Computed values

crystal; symmetry; system; theory; remark; result; experiment
ZrTeS4; -; point defect V_Te (q = 0) in a sheet, 36-atom supercell, elemental reference states; r²SCAN+D3(BJ); -; energy of formation 3.18 eV; -
GaB2P3; Cm; point defect S_P (site 2 of 6), 1 out of 12; AM05; doubtful: it includes the strain energy of another functional's geometry; substitutional energy 1.26 eV; -
SrSn2Se3; P-3m1; (10-10)-oriented surface, film 3.7 angstroms in thickness; HSE06 hybrid DFT; -; calculated VBM–CBM gap 1.08 eV; -
Ba8Rh3Ag; R-3m; point defect Ag_Rh (q = 0), 24 atoms per supercell; DFT (PBEsol); -; DOS within ~0.4 eV of EF 0.619 states/eV per atom; -
GeBiSbTe4; Cm; -; DFT-LDA; doubtful: it includes the strain energy of another functional's geometry; ΔH_mix relative to GeSb2Te4 (R3m) and GeBi2Te4 (R3m) 0.859 meV/atom; -
Pb2ZrTiO6; Cm; point defect V_Pb (q = 0) (5-fold site), 40 atoms per supercell; GW (G₀W₀@r²SCAN); -; "calculated largest energy gap near the Fermi level 2.700 eV; calculated ε(lowest unoccupied) − ε(highest occupied) 1.863 eV"; -
Cd3Zn4O7; Cm; point defect V_O (q = 0) (site 4 of 7), 28-atom supercell, elemental reference states; DFT-LDA; doubtful: it includes the strain energy of another functional's geometry; energy of formation 3.24 eV; -
FeCo4Ge; -; (100)-oriented film, film thickness ~15 Å, plane indexed on the ordered lattice, Ir replacing the outermost Co atoms; r2SCAN meta-GGA; -; "DOS within ~0.2 eV of EF 0.840 states/eV per atom; spin polarization near EF -48.57 %; maximum local spin moment 3.043 μ_B"; -
WMoS3Te; R3m; point defect Mo_i (q = 0), 24-atom supercell, elemental reference states; optB88-vdW; -; energy of formation 3.60 eV; -
SrInP; P4/nmm; (110) surface, 9.1 Å film; vdW-DF-C09; doubtful; DOS within ~0.2 eV of EF 0.235 states/eV per atom; -
BaPdZnSb2; P4/nmm; -; PET-MAD-S 1.6 (machine-learned potential); -; "elastic tensor component C44 32.83 GPa; VRH Poisson's ratio 0.315; isotropic aggregate VP 3.568 km s⁻¹; polycrystalline shear wave velocity 1.854 km s⁻¹; θD^el 210.6 K"; -
ScHf2NbO8; C2; F substituting for O (4-fold site), 1 in 16; HSE06 hybrid DFT; doubtful: the result may have an error that comes from the set-up or the analysis; maximum local spin moment 0.557 μ_B; -
Sb4Te3; R-3m; vanadium on the Sb site (6-fold site), 1 out of 16; r2SCAN meta-GGA; -; substitutional energy -1.09 eV; -
RbSe; P-62m; -; HSE06 hybrid DFT; -; "unit-cell parameter a 9.349 Å; unit-cell edge length c 6.330 Å; density ρ 3.419 g/cc; mean nearest-neighbour distance 2.938 Å; ⟨dNN⟩ for Se 2.401 Å"; -
Mn3Fe2Co2; R-3m; -; MACE-MPA-0 (machine-learned potential); -; bulk modulus B 141 GPa; -
SrRh2B2; Fddd; (010)-oriented surface, film 7.0 angstroms in thickness; DFT (PBEsol); -; DOS within ~0.2 eV of EF 0.414 states/eV per atom; -
Cu2HgGeSe3Te; Amm2; -; DFT (PBEsol); -; E_form -0.19 eV atom⁻¹; -
MgHfZn; -; (100)-oriented film, thickness of about 8 Å, with substitution of the outermost Mg by Cd; HSE12s; -; calculated VBM–CBM gap 0.00 eV; -
VW3Cr4; P4/mmm; (110)-oriented surface, film 10.5 angstroms in thickness; HSEsol; -; calculated VBM–CBM gap 0.00 eV; -
Au3In4Bi3; P3m1; (11-20)-oriented surface, film 6.7 angstroms in thickness; HSE12; doubtful; DOS within ~0.2 eV of EF 0.190 states/eV per atom; -
cubic Y2O3; Ia-3; point defect In_Y (site 1 of 2), 1 out of 16; HSE06 hybrid DFT; -; "calculated largest energy gap near the Fermi level 5.140 eV; calculated ε(lowest unoccupied) − ε(highest occupied) 5.140 eV"; undoped Y2O3 (Ia-3): band gap 5.8 eV
In2S3; -; nanosheet; HSE12; -; electron affinity 4.54 eV; -
Mg3Pb12Te2S10Se3; Cm; short dopant–dopant distance; DFT (PBEsol); -; "calculated largest energy gap near the Fermi level 0.385 eV; calculated ε(lowest unoccupied) − ε(highest occupied) 0.385 eV"; -
Ba4Sr3Ca2; C2/m; -; HISS+SOC; -; DOS within ~0.2 eV of EF 1.242 states/eV per atom; -